Computed values

EAM (force field) gives the W-Mo compound W<sub>3</sub>Mo<sub>4</sub> (C2/m) (remark: without LO-TO splitting) a highest optical phonon frequency at Γ of 270 cm-1.